- Cs3K3Bi2 in P3m1: HSEsol calculated VBM–CBM gap 0.37 eV